{"compound": "α-cristobalite SiO2(101) with 4.9 F per nm²", "system": "ligand transfer F* + Hacac → acac* + HF, which hands acac to a top Si atom (originally bonded to 3 O and 1 F), 1.63 nm² cell", "method": "HSE06-D3(BJ)//r²SCAN+rVV10", "remark": "r2SCAN+rVV10 missed its lab check on barriers; the product has a lower form", "effective activation energy E_a,eff (largest uphill climb from any state to a later one, desorption included) [eV]": 1.27}
{"compound": "the aqueous cleavage of the In-Sb bond of InCl2(H2O)-SbH2 (a cluster model of InSb) by OH⁻", "system": "3 further explicit waters, etchant at 1 mol/L, hydrolysis", "method": "ωB97M-V/SMD//B3LYP-D4", "remark": "this method missed its lab check; the change with temperature is unreliable; the metal has fewer neighbors than in many solids, so may react far more easily than its film; the metal may hold too few waters; ωB97M-V's barriers on metals are below measured ones", "Gibbs free energy barrier at 80 °C (largest rise from the reactants or any preceding minimum) [kJ/mol]": 122.0, "per-bond log10 TST rate (rate in s⁻¹) for 1 M etchant at T = 80 °C": -5.2}
{"compound": "HfZrO4", "space_group": "#7", "system": "Cu_Hf, polar orthorhombic phase, Hf and Zr in alternate (001) planes, charge +2, spin 3/2, about C1 symmetry, nucleus: Zr with 7 O at 2.02 to 2.27 Å, 4.8 Å from the atom with the most spin", "method": "PBEsol on HSE06 geometries", "remark": "a lower, rearranged state exists", "net spin within the atom's Voronoi cell [electrons]": -0.012}
{"compound": "monoclinic HfO2", "system": "La_Hf, charge 0, spin 1/2, about C1 symmetry, nucleus: Hf with 7 O at 2.02 to 2.46 Å, 2.04 Å from the atom with the most spin", "method": "r²SCAN on HSE06 geometries", "remark": "the isotropic part lacks core polarization", "A_iso(¹⁷⁷Hf) [MHz]": -19.0, "dipolar ¹⁷⁷Hf hyperfine coupling constant T (A∥ = a_iso + 2T) [MHz]": -0.82}
{"compound": "beta-Si3N4", "space_group": "#176", "system": "diffusion of nitrogen-site phosphorus via nitrogen vacancies, path: the lowest for long-range travel along one line, charge +1", "method": "HSE06 hybrid DFT", "remark": "a rival form or path lies close; not checked against measurements", "lowest principal component of the activation elastic dipole tensor, transition state minus the orientation average of the ground state (positive if the crystal expands) [eV]": -7.3, "ΔP_2 (ΔP_1 ≤ ΔP_2 ≤ ΔP_3), principal values of the saddle-point elastic dipole minus the orientation-averaged ground-state dipole, positive = expansive [eV]": 3.6, "largest principal value of the saddle-point elastic dipole tensor relative to the orientationally averaged ground-state dipole tensor (positive for lattice expansion) [eV]": 13.4}
{"compound": "GaAs", "system": "diffusion of gallium-site aluminum via gallium vacancies, path: the lowest for long-range travel, charge -3", "method": "GGA-PBEsol", "E_m [eV]": 1.77}
{"compound": "O vacancy near an interface of the HfO2/SiO2/Si(110) stack", "system": "1.6 Å into the amorphous SiO2 from interface 2, the first interface of SiO2 with HfO2, at a site bonded to 2 Si", "method": "TASK", "remark": "one site in one model; shallow levels aren't counted", "equilibrium charge state for any Fermi level position in the Si gap [e]": 0.00}
{"compound": "interstitial O2 in a-InGaZnO4 (cooling rate 270 K/ps)", "system": "charge -2, as a peroxide ion, with O bonded to Zn at 2.06 Å, In at 2.17 Å, Zn at 2.45 Å, and O bonded to Zn at 1.99 Å, Ga at 2.06 Å", "method": "r2SCAN meta-GGA", "remark": "a learned potential made the glass", "interatomic distance in the O–O bond [angstrom]": 1.514, "highest harmonic vibrational frequency of the defect atoms (host fixed) [cm^-1]": 822, "avg. Bader charge per atom of that O [e]": -0.71}
{"compound": "the L12 Al3Sc(111) / 27.7 O atoms per nm² / L12 Al3Sc(111) junction", "system": "listed from the bottom up, close-packed rows parallel, the two leads aligned", "method": "GGA-PBEsol", "remark": "the same calculation in r2SCAN missed its lab check; an idealized interface; the parted faces rebuild; a lower structure may exist", "lowest work of separation over all cuts [J/m²]": 2.46}
{"compound": "cubic Y2O3", "system": "O_i, charge 0", "method": "r2SCAN meta-GGA", "Bader charge of one O atom 0.0 Å from the defect center [e]": -0.73, "Bader charge of one O atom 1.5 Å from the defect center [e]": -0.82, "average partial charge from Bader analysis of 2 yttrium atoms 2.2 Å away from the defect center [e]": 2.20, "Bader charge of one Y atom 2.4 Å from the defect center [e]": 2.21, "average partial charge from Bader analysis of 2 oxygen atoms 2.7 Å away from the defect center [e]": -1.44, "Bader charge of one O atom 2.8 Å from the defect center [e]": -1.47}
{"compound": "Si0.5Ge0.5(100) passivated with OH on the Si end and H on the Ge end of every dimer, switching sides from one dimer to the next in the row", "system": "O atom (in Cl2HMoO2; bonded to Mo, and to Si and Ge of the surface) of reacted MoO2Cl2 (split into Cl2MoO (on Ge and H) and O (on Ge and Si)), coverage 0.82 per nm²", "method": "HSE06 ΔSCF on r²SCAN+rVV10 geometries", "remark": "its lab check passed, but had no case like this; one random arrangement of the alloy; other products may be lower", "O 1s core ionization energy (relative to the vacuum level of the surface with no adsorbate, calibrated using one experimental peak) [eV]": 535.69}
{"compound": "(001) germanium with a nitrided GeO2 dielectric", "system": "Ge atom (bonded to 4 O at 1.75 to 1.76 Å; 4.2 Å into the amorphous GeO2 from the interface) in a stack", "method": "HSE06 ΔSCF", "remark": "atoms' shifts narrowly missed their lab check; one small model of the interface; includes this model's interface dipole", "Ge 2p chemical shift from the average binding energy in the bulk-like region of the elemental Ge [eV]": 2.51}
{"compound": "substitutional Mg on one Si site 4.4 Å below the Si-terminated (112) surface of tetragonal MoSi2", "method": "rev-vdW-DF2", "remark": "this method missed its lab check on pure metals", "substitutional formation energy E_form (Mg supplied by solid magnesium, Si removed to solid silicon) [eV]": 1.38}
{"compound": "amorphous Al2O3 on amorphous InGaZn4O7", "system": "Zn atom (bonded to 5 O at 1.89 to 2.29 Å; 0.4 Å into the amorphous InGaZn4O7 from the interface) in a stack", "method": "HSE06 hybrid DFT", "remark": "one small model of the interface", "q_IAO(Zn) in the ground state [e]": 1.50}
{"compound": "InN", "system": "C_In", "method": "DD-RSH-CAM", "remark": "a further charge may be stable; this method missed its lab check", "maximum stable charge state [e]": 1, "lowest value of q among the stable charge states [e]": 0.00}
{"compound": "polar orthorhombic (Pca21) Hf0.5Zr0.5O2", "system": "stress-free, one quasi-random Hf16Zr16O64 cell, uniform polarization reversal with the polar and spacer layers swapping roles", "method": "DFT-LDA", "remark": "not checked against measurements", "P_s = ΔP/2 along the c axis [μC cm⁻²]": 56.6}
{"compound": "HfO2 (polar orthorhombic Pca2₁) doped with Sc on 6.25% of the cation sublattice and charge-balanced by vacancies on 1.56% of O sites", "system": "(001) film at -3% biaxial strain, one quasi-random Hf30Sc2O63 cell, uniform polarization reversal with oxygen crossing the cation planes, through Pbcm", "method": "GGA-PBEsol", "remark": "not checked against measurements", "ΔE_sw (switching barrier) [meV per formula unit]": 121.6, "reaction energy of polarization switching, E_final − E_initial, without dopant rearrangement [meV per formula unit]": 1.6, "P_s = ΔP/2 along the c axis [μC cm⁻²]": 66.2}
{"compound": "gas-phase reaction [Ca(NH2)2]2 → 2 Ca(NH2)2", "method": "ωB97M-V//PBE0-D3(BJ)", "remark": "not checked against measurements", "ΔH_298K of dissociation [kJ/mol]": 295.1, "Gibbs energy change on reaction at 298 K and 1 bar [kJ/mol]": 233, "Gibbs energy change on reaction at 500 K and 1 bar [kJ/mol]": 191, "Gibbs energy change on reaction at 700 K and 1 bar [kJ/mol]": 151}
{"compound": "perovskite-type BaTiO3", "system": "(110) film at +2% biaxial strain, space group Cm", "method": "DD-PBE0 on r²SCAN+rVV10 geometries", "remark": "not checked against measurements", "calculated band gap [eV]": 4.10}
{"compound": "Si", "system": "Fe_i–Al_Si pair, charge 0, spin 3/2, about Cs symmetry, nucleus: Si with 3 Si at 2.34 to 2.35 Å, 1 Al at 2.47 Å and 1 Fe at 2.76 Å, 2.76 Å from the atom with the most spin, mean of 2 alike", "method": "PBEsol on HSE06 geometries", "remark": "the isotropic part lacks core polarization", "²⁹Si isotropic hf coupling (A_xx + A_yy + A_zz)/3 [MHz]": -11.5, "silicon-29 dipolar hyperfine coupling constant (A∥ − A_iso)/2 [MHz]": -1.14}
{"compound": "clean W(110) surface", "system": "reaction [S]* + HfCp2Me2 → Me* + [S]Hf(C5H5)2Me* (HfCp2Me2 = bis(cyclopentadienyl)dimethylhafnium) at a full inhibitor layer of butanethiol (bound by BuSH → C4H9* + S* + ½ H2; 2.7 per nm²), 1.48 nm² cell, gas at 10 Pa", "method": "transition-state theory on rev-vdW-DF2//r²SCAN+rVV10", "remark": "not checked against measurements; from a constrained structure, not a true saddle; the product can fall back, so it assumes a further step that takes 1 s; the separated products may be too high; with estimated vibrations", "common logarithm of the net per-site reaction rate in s⁻¹ at 150 °C, competition from other reactions ignored": -23.3, "common logarithm of the net per-site reaction rate in s⁻¹ at 250 °C, competition from other reactions ignored": -22.1, "common logarithm of the net per-site reaction rate in s⁻¹ at 350 °C, competition from other reactions ignored": -21.3}
{"compound": "pseudomorphic Ta on bare ZrN(100)", "system": "3 monolayers", "method": "r²SCAN+rVV10", "WF [eV]": 3.92, "nearest-neighbor distance from the first layer to substrate N [angstrom]": 2.18, "first-layer Bader charge per atom [e]": 0.19, "magnitude of the Hirshfeld spin population N↑ − N↓ per atom in the top layer [μB]": 0.00, "d-band center of the top layer relative to the Fermi level [eV]": 0.85}
{"compound": "reaction in which H2O2 oxidizes the Si-Si bond of the silicon model cluster Si(OH)3-SiH3 in water", "system": "6 further explicit waters, etchant at 1 mol/L, an alternative to the lowest path found, multistep oxidation", "method": "LC-ωPBE-D3(BJ)/SMD//B3LYP-D4", "remark": "this method missed its lab check", "Gibbs free energy barrier at 25 °C (largest rise from the reactants or any preceding minimum) [kJ/mol]": 116.9}
{"compound": "polar orthorhombic (Pca21) Hf0.5Zr0.5O2 with Ga on 12.5% of the cation sites and Ta on 12.5% of the cation sites", "system": "stress-free, one quasi-random Hf12Zr12Ga4Ta4O64 cell, single domain, axis 1 the long one and 3 along the polarization as counted from fluorite", "method": "GGA-PBEsol", "remark": "not checked against measurements; functionals disagree widely", "e33 [C/m2]": -1.90}